First-principles data

At the LAK on r2SCAN geometries level, an O atom (bonded to 1 Ga and 2 Zn; 3.15 Å from the defect) at an O vacancy holding one H (charge -1; as H on metal; the missing O was bonded to 1 In and 2 Zn; nearest metals Zn at 1.6 Å, Zn at 1.8 Å, In at 1.8 Å, In at 2.8 Å and Zn at 2.8 Å) in amorphous mixed oxide of indium, gallium and zinc in the atomic proportions 1:1:4 (remark: such values missed their lab check; a learned potential made the glass; metals trap two of the electrons, and in HSE06 such forms are almost never as stable as charge +1) shows a ¹⁷O quadrupolar coupling constant C_Q of 3.76 MHz.

At the r2SCAN+rVV10 on rev-vdW-DF2 geometries level, an ordered monolayer of the carboxylic acid C13H23F3O2 (R-COOH → RCOO* + ½ H2, R = 12,12,12-trifluorododecyl) on Pt(111) (clean surface) (surface density 3.75 molecules per nm², 1 in each cell) (remark: not checked against measurements) shows a ΔE$_{rxn}$ per molecule (vs uncoated surface + gas, negative if favourable) of -1.39 eV and a work function Φ of the uncoated substrate of 5.84 eV.

According to harmonic transition-state theory on r2SCAN+rVV10//rev-vdW-DF2, the reaction Hf(NH)Br4* → HfBr4* + NH* on Hf/N-terminated HfN(100) (remark: the same calculation in rev-vdW-DF2 missed its lab check on barriers; the saddle has no imaginary mode on a rigid slab; the barrier may be too low, as DFT didn't follow the whole path) has a log10 k$_{fwd}$ (s⁻¹) at 200 °C of -10.0, a log10 k$_{fwd}$ (s⁻¹) at 300 °C of -6.1, a log10 k$_{fwd}$ (s⁻¹) at 400 °C of -3.4 and a log10(k$_{rev}$/s⁻¹) at 300 °C, per site at unit coverages of 2.1.

At the ωB97M-V/C-PCM//B3LYP-D4 with no outer waters level, the aqueous equilibrium [Co(H2O)6]²⁺ + C6H12NO4⁻ ⇌ [Co(C6H12NO4)(H2O)2]⁺ + 4 H2O (ligand, in any protonation state: bicinate) (remark: the same calculation in ωB97M-V/SMD missed its lab check) shows a lg K for complex formation at 25 °C of 20.1.

According to optB88-vdW//rev-vdW-DF2, the reaction Ir(EtCp)* + O* → Ir(cyclo[C(CH2CH2)CHCHCHCH])* + OH* on Ir(100) (remark: this method puts whole depositions too far uphill; an adsorbate's ring lies on the surface, and has nearly left its metal) has a reaction energy with each species adsorbed separately of -0.40 eV.

According to PBEsol, cubic nickel (Fm$\bar{3}$m) (under (110)[001] shear, all other stress components relaxed) (remark: not checked against measurements; approximate; only a few wavevectors were tested) has an ideal strength (true stress, limited by elastic instability) of 22.7 GPa and an engineering shear strain at the onset of instability of 17.1 %.

At the RPBE//rev-vdW-DF2 level, adsorbed Ni(CH$_{2}$CHCH$_{2}$)$_{2}$ on the silicon-terminated (111) surface of NiSi$_{2}$ already bearing 2.6 N(CH$_{3}$)$_{2}$ per square nanometer (simulation cell of 1.15 nm² in the surface plane) (remark: the same calculation in rev-vdW-DF2 missed its lab check on clean surfaces) shows a ΔE$_{ads}$ (negative for stable adsorption) of 0.15 eV and a change in adsorbate binding energy from the clean surface (positive = weakened, negative = strengthened) of 1.67 eV.

According to r²SCAN, an ordered alloy with Al substituting for 1 of 8 Ga atoms in gallium nitride (P6$_{3}$mc) (wurtzite phase, neutral Ga$_{7}$AlN$_{8}$ cell with P3m1 symmetry, under uniaxial tensile stress in the [0001] direction) has a smallest gallium–nitrogen separation at maximum stress between atoms that were neighbours at zero strain of 1.95 Å, a longest Ga-N distance at maximum stress among pairs that are neighbours in the undeformed lattice of 2.24 Å, a smallest aluminum–nitrogen separation at maximum stress between atoms that were neighbours at zero strain of 1.9 Å and a longest Al-N distance at maximum stress among pairs that are neighbours in the undeformed lattice of 2.12 Å.

According to r²SCAN, a Ga atom (bonded to 5 O; 3.34 Å from the defect) at an O vacancy holding one H (charge +1; as H on metal; the missing O was bonded to 2 In, 1 Ga and 1 Zn; nearest metals Zn at 2.0 Å, In at 2.2 Å, In at 2.3 Å, Ga at 2.5 Å and In at 3.3 Å) in amorphous mixed oxide of indium, gallium and zinc in the atomic proportions 1:2:1 (remark: such values missed their lab check; a learned potential made the glass) has a ⁷¹Ga C_Q of 13.1 MHz and a quadrupole asymmetry parameter η of 0.57.

At the PBE0-D3(BJ) on r2SCAN+rVV10 geometries level, one N2 molecule in glassy Zr$_{2}$Al$_{2}$O$_{7}$ (at one cell's bottleneck, in a ring of 3 Al, 2 Zr and 5 O atoms, centred 0.52 Å from the nearest atom of the undisturbed glass, closest contact N to O 2.16 Å) (remark: not checked against measurements; a learned potential made the glass; bonds of the glass change; for the intact gas, which may also react with the glass) shows an overall permeation barrier along the optimal minimum-energy path (MEP) through the glass, referenced to the isolated gas species of 4.15 eV and a diffusion activation energy E$_{D}$ (maximum along the most favourable pathway through the glass, measured from the most stable site) of 3.18 eV.

At the r²SCAN level, Sn-doped anatase TiO$_{2}$ (I41/amd) with 1.56% of the Ti sites substituted (4.6×10²⁰ cm⁻³) (regularly spaced neutral dopants, constrained to the pristine r2SCAN cell, no SO coupling) (remark: the same calculation in HSE06 missed its lab check) shows a calculated doping-induced band gap change between the host-like band edges of 0.028 eV.

At the PBEsol ΔSCF on r2SCAN+rVV10 geometries level, a surface Al atom (bonded to 4 O, and to N of the adsorbate; 1.6 Å below the adsorbate-free surface's top heavy atom) beside intact adsorbed pyridine on hydroxylated α-Al2O3(0001), with 5.1 terminal OH and 5.1 bridging OH per nm² (coverage 0.73 per nm²) (remark: a bond of the surface opens) shows an Al 2p3/2 core-level shift with respect to the substrate line of 0.41 eV.

According to rev-vdW-DF2, adsorbed CH$_{2}$C(CH$_{2}$)NH$_{2}$ on Ni–Si-terminated NiSi(010) (lattice constants ordered b < a < c) has a shortest C–Si bond length between adsorbate and surface of 2.00 Å, a length of the longest C-C bond within the adsorbed species of 1.46 Å and a C–N bond length in the adsorbate of 1.33 Å.

At the r2SCAN ΔSCF on HSE06 geometries level, a Si atom (bonded to 3 Si at 2.35 to 2.42 Å; 3.5 Å from the defect's centre; 3.4 Å into the Si from the interface) at a Si vacancy (charge -2; 3.4 Å into the Si from the interface) in a stack of pseudomorphic Si$_{0.5}$Ge$_{0.5}$ layer on the Si(001) substrate (remark: atoms' shifts narrowly missed their lab check; one small model of the interface; the frozen core made Si's shifts 12% too large in test molecules) shows an E$_{B}$(Si 2p, with defect) − E$_{B}$(Si 2p, same atom without defect) of -0.88 eV.

According to harmonic transition-state theory on RPBE//rev-vdW-DF2, SiCl$_{3}$F* dissociation to SiCl$_{2}$F* + Cl* on the CoSi$_{2}$(110) surface exposing both Co and Si has a log10(k$_{rev}$/s⁻¹) at 300 °C, per site at unit coverages of 1.6 and a log10 of the reactive sticking probability at 300 °C of -13.0.

According to LAK on r2SCAN geometries, an O atom (bonded to 1 In and 2 Ga at 1.87 to 2.15 Å) in amorphous mixed oxide of indium, gallium and zinc in the atomic proportions 1:4:1 (sample 5, generated by quenching, no defect introduced) (remark: such values missed their lab check; a learned potential made the glass) has a ¹⁷O quadrupolar coupling constant C_Q of 3.05 MHz.